[r2SCAN+rVV10] short-circuited Cr(001)/PbTiO3(001)/Cr(001) capacitor with a tetragonal P4mm film, 16 cation planes thick, ending in TiO2 below and PbO above, bcc Cr strained to fit the film, abrupt single-domain model, polarized toward the top interface, planes counted from the interface that the polarization points away from (remark: not checked against measurements): mean cation Bader charge in cation plane 13 = 2.29 e, mean cation Bader charge in cation plane 14 = 1.42 e, mean cation Bader charge in cation plane 15 = 2.24 e, mean cation Bader charge in cation plane 16 = 0.72 e